BeHgS2(010) surface in Pmn21, slab thickness = 15.3 Å / hybrid DFT (HSE06) / ionization potential (IP) 5.96 eV